Calculated properties

## MnAl<sub>2</sub>Si (space group P6<sub>3</sub>/mmc), point defect Sn<sub>Al</sub>, 1 in every 16 substituted
mBEEF results
remark: doubtful: it includes the strain energy of another functional's geometry
substitution energy: 1.12 eV

## rhombohedral silver fulminate (AgNCO), point defect Ge<sub>C</sub>, 1 in every 6 substituted
HSE06 hybrid DFT results
remark: doubtful: the cell isn't fully relaxed
substitution energy: 0.91 eV